Computed values

With DFT-HSE06, we obtain for monoclinic MgCd2SeSTe (#8) a shortest Mg–neighbor distance in the first coordination shell of 2.447 angstrom and a longest Mg bond length in the first coordination shell of 2.766 angstrom.
With DFT-r2SCAN, we obtain for KMgCuS2 (P2/c) a shortest Mg–neighbor distance in the first coordination shell of 2.478 angstrom and a longest Mg bond length in the first coordination shell of 2.486 angstrom.